We ran PBEsol on HSE06 bands+SOC on AlGa3N4 [P-43m, #215] (remark: doubtful) and found that its hole mobility at 300 K (mean over directions) is 52.39 cm²/(V s), its hole mobility at 300 K (along the stress) is 52.39 cm²/(V s) and its hole mobility at 300 K (across the stress, on average) is 52.39 cm²/(V s).
We ran PBEsol on HSE06 bands+SOC on TaTe2H [R3m] (remark: doubtful) and found that its hole mobility at 300 K (mean over directions) is 79.74 cm²/(V s), its hole mobility at 300 K (in the basal plane) is 96.46 cm²/(V s) and its hole mobility at 300 K (along c) is 46.31 cm²/(V s).